DFT results

[PBEsol] ordered InP0.8Sb0.2 (space group R3m, #160) (remark: doubtful: the cell is unstable against strain in DFT): stiffness matrix element C11 = 71.51 GPa, stiffness matrix element C12 = 71.75 GPa, stiffness matrix element C13 = 34.23 GPa, stiffness matrix element C33 = 112.4 GPa, stiffness matrix element C44 = 24.04 GPa